Computed values

## TaWMo3 [Cm], -1.2% biaxial strain in the (001) plane
r2SCAN meta-GGA results
volume: 16.0 Å³/atom

## Y2Ni3TlGe4 [P-4m2]
r2SCAN meta-GGA results
formation energy: -0.51 eV/atom

## ordered MoTa0.5Nb0.5As3 [#8], at 6 GPa
HSE06 hybrid DFT results
calculated band gap: 0.00 eV

## C6H7N3O3 [#14]
N12 results
remark: doubtful
hole mass (harmonic mean over directions): 5.578 m_e

## CdTiSi2O7 [#5], on the lattice of CdZrSi2O7
r2SCAN meta-GGA results
mean distance to the nearest neighbour: 1.736 Å
mean distance from the Ti site to its 6 nearest neighbours: 2.027 Å

## TaAu6Sb [#123]
TM results
formation energy: 0.11 eV/atom

## tetragonal SrHfO3 [I4/mcm]
SCAN+rVV10 results
calculated band gap: 4.61 eV
experimental value: SrHfO3 (cubic perovskite, Pm-3m): band gap 6.1 eV

## BeMg4Se3Te2 [#44]
r2SCAN meta-GGA results
mean electron effective mass: 0.24 m_e

## ordered Au2Te0.5Se2.5 [#87]
AM05 results
calculated band gap: 0.00 eV

## Ac2SeTeF2 [#164]
SevenNet-l3i5 (machine-learned potential) results
remark: without LO-TO splitting
highest zone-center phonon frequency: 198 cm-1

## YPd2In3 [#191]
r2SCAN meta-GGA results
density: 8.437 g/cm³
mean distance to the nearest neighbour: 2.861 Å
lattice constant a: 5.762 Å
lattice constant c: 4.424 Å
mean distance from the In site to its 8 nearest neighbours: 2.824 Å

## Y2PdAg [#225], on the lattice of Sc2PdAg
PBEsol+DMFT results
largest lasting moment of a d shell in the paramagnet: 0.012 μB
largest instantaneous moment of a d shell: 0.779 μB
mass enhancement of the quasiparticles: 1.004